Calculated properties

We ran rev-vdW-DF2 on gaseous HfC20H40O5, the monomer of Hf2(thd)2(OiPr)6 (from the crystal with space group P-1, 1 formula unit per primitive cell, an ordered model of a disordered crystal) and found that its dipole moment μ is 3.02 D and its lowest harmonic vibrational frequency is 8 1/cm.
When BP (F-43m) with Ge on 1.56% of the P sites (6.7×10²⁰ cm⁻³) (periodic array of neutral dopants, at the undoped r2SCAN lattice, no spin-orbit coupling) is calculated with LAK on r²SCAN geometries (remark: not checked against measurements), the depth of the Fermi level below the VBM is 0.213 eV and the distance of the Fermi level below the bottom of the conduction band is 1.878 eV.
We ran rev-vdW-DF2 on AlCpCl2 adsorbed on Al-terminated NiAl(100) (remark: an adsorbate's ring lies on the surface, and has nearly left its metal; some starts fell apart, so it may be short-lived) and found that its nearest-neighbour distance from adsorbate Al to surface Al is 2.68 Å, its nearest-neighbour C_ads–Al_surf distance is 2.03 Å, its nearest-neighbour Cl_ads–Al_surf distance is 2.31 Å, its intra-adsorbate Al–C bond length is 2.00 Å, its d_max(C-C) within the adsorbate is 1.57 Å and its maximum Al-Cl bond length within the adsorbate is 2.39 Å.
We ran PBEsol ΔSCF on r²SCAN+rVV10 geometries on an O atom (in C6H14O3V; bonded to C and V; accepting an H bond from N; one of 2 alike) of the adsorbed product of the step N-H* + VO(OiPr)3 → N-VO(OiPr)2* + iPrOH on β-Si₃N₄(0001) surface with 6.0 NH₂ and 6.0 NH groups per nm² (at a coverage of 0.67/nm²) (remark: its lab check passed, but had no case like this; the product may have lower forms) and found that its O 1s BE (vs. E_vac of the adsorbate-free surface, one-point calibration to experiment) is 535.64 eV.
When the band of the Si-O stretch of OH bonded to Hf and Si (mixed with the torsion of OH bonded to Si; 2 modes per cell) at the reacting site before the step Hf-O-H* + HfCl4 → Hf-O-HfCl3* + HCl (earlier: HfCl4 binds at O-H and loses Cl as HCl, then H2O replaces the grafted group's Cl with OH, releasing HCl (three times)) on α-cristobalite SiO2(101) with 4.9 single silanols per nm² (1.6 nm² cell) is calculated with rev-vdW-DF2, the mean internuclear distance r of the bonds taking part in the stretch is 1.682 Å.
When N on O's site next to Y on Al's site in α-Al2O3 (R-3c) (charge 0, spin 1/2, about C1 symmetry) is calculated with PBEsol on HSE06 geometries, the spin population summed over all Al atoms is 0.01 electrons, the spin population summed over all N atoms is 0.76 electrons, the spin population summed over all O atoms is 0.20 electrons and the spin population summed over all Y atoms is 0.03 electrons.
We ran HISS on a Si dangling bond (backed by two C and one N) near the interface of nitrided SiO2 on 4H-SiC(11-20) (0.6 Å into the 4H-SiC from interface 1, total charge 0, reaction: Si• + H2O → Si-OH + H) (remark: one path at one site in one model; the bonds that change differ from those named; the reactants have a lower arrangement; not checked against measurements) and found that its reaction energy is -0.21 eV.
We ran LAK on r²SCAN geometries on Pmc2₁ MgZnO₂ with an Mo-for-Mg substitution level of 3.12% (6.6×10²⁰ cm⁻³) (ordered alloy, periodic array of neutral dopants, at the undoped r2SCAN lattice, site symmetry 1, no spin-orbit coupling) (remark: not checked against measurements; another form is close in energy, and other methods may prefer it) and found that its computed mean energy of the second-lowest majority-spin impurity band in the gap above the valence band edge is 2.57 eV, its computed second-lowest majority-spin in-gap impurity band bottom above the VBM is 2.53 eV, its computed upper edge of the second-lowest majority-channel impurity band within the gap, above the valence-band edge is 2.57 eV, its filled fraction of the second-lowest in-gap impurity band (majority spin) is 100 %, its Mo weight of the second-lowest majority-spin in-gap impurity band is 69 % and its proportion of the second-lowest in-gap impurity band localised on the neighbours of Mo (majority spin) is 22 %.
We ran rev-vdW-DF2 on an ordered monolayer of the carboxylic acid C7HF5O2 (R-COOH → RCOO* + H*, R = pentafluorophenyl, H* on a surface anion) on pristine AlN(101̄0) (packing density 3.24 molecules/nm², 2 per supercell) (remark: this kind of calculation missed its lab check; such changes were mostly too negative) and found that its coating-induced vacuum level shift without band bending is -0.75 eV.
When a single Mo atom adsorbed on the Au(111) surface at a biaxial tensile strain of 3% is calculated with RPBE (remark: not checked against measurements; a lower route may have been missed; a lower site may have been missed; the adatom is metastable, as it's lower once it enters or rearranges the surface; functionals disagree on its spin), the minimum activation energy for surface diffusion by hopping is 0.673 eV and the exchange-mechanism migration barrier of the adatom at the surface is 0.028 eV.
When a lone Re adatom on the bare (001) facet of tetragonal W₂N (isotypic with β-Mo₂N) is calculated with transition-state theory on r²SCAN+rVV10 with rev-vdW-DF2's prefactor (remark: this method missed its lab check on barriers; the adatom is only metastable, as it can enter the surface; the adatom is metastable, as it's lower once it enters or rearranges the surface; functionals disagree on its spin; the slab's magnetism may be an artefact; the surface is metastable, as it has a lower form), the rate constant k_hop(25 °C) per path, easiest direction is 5.9e-11 s⁻¹, the rate constant k_hop(100 °C) per path, easiest direction is 1.8e-06 s⁻¹, the rate constant k_hop(250 °C) per path, easiest direction is 0.24 s⁻¹ and the rate constant k_hop(400 °C) per path, easiest direction is 170 s⁻¹.
We ran r²SCAN+rVV10 on few-layer MoS₂ (N = 6) with AbA BcB AbA CaC BcB CaC stacking (stacking listed bottom to top, anions in uppercase) (remark: not checked against measurements) and found that its ⟨φ⟩_2 − ⟨φ⟩_1 (layer averages of the electrostatic potential at the atoms, numbered from the lowest layer) is -45.5 mV, its charge transfer (CT) in electrons from lower layer 1 to upper layer 2 is 1.68 ×10¹² cm⁻², its ⟨φ⟩_3 − ⟨φ⟩_2 (layer averages of the electrostatic potential at the atoms, numbered from the lowest layer) is 55.3 mV, its charge transfer (CT) in electrons from lower layer 2 to upper layer 3 is -1.78 ×10¹² cm⁻², its ⟨φ⟩_4 − ⟨φ⟩_3 (layer averages of the electrostatic potential at the atoms, numbered from the lowest layer) is 56.5 mV and its charge transfer (CT) in electrons from lower layer 3 to upper layer 4 is -1.77 ×10¹² cm⁻².
When gaseous InCl2(iPr-amd) (name: dichloro(N,N'-diisopropylacetamidinato)indium) is calculated with binary-encounter-Bethe (BEB) theory on G0W0 levels//ωB97X-D3(BJ) (remark: not checked against measurements), the incident electron energy at maximum ionization cross section is 74 eV.
We ran BEEF-vdW on rev-vdW-DF2 geometries on an ordered monolayer of the alcohol C8H18O (R-OH → RO* + H*, R = octyl, H* on a surface anion) on bare SnO₂(110) in the rutile structure (remark: this kind of calculation missed its lab check; sensitive to the slab's thickness; at one density or more, protons moved, so the layer isn't quite the equation's product) and found that its most favourable monolayer density in terms of energy per molecule (of 2.33, 3.11 and 4.66) is 2.33 molecules/nm².
When an O vacancy defect near the interface of an amorphous SiO₂ film with a β-Ga₂O₃(010) substrate (at a depth of 1.5 Å in amorphous SiO₂ from interface 1, 2-fold coordinated by Si) is calculated with HSE06 hybrid DFT (remark: one site in one model; includes a wider rearrangement of the stack; this method missed its lab check), the effective correlation energy U_eff at charge state +1 is -2.01 eV.
When Au replacing Hf (Au_Hf) in HfZrO₄ (Pc, #7) (total magnetization (μB): 0 for q = -3, 1 for q = -4) is calculated with DD-r²SCAN (remark: it has rearranged away from the named sites; one charge is never the lowest (negative U)), the ΔQ (-3/-4) is 8.05 amu^½ Å and the largest shift in atomic position between the relaxed -3 and -4 charge states is 0.58 Å.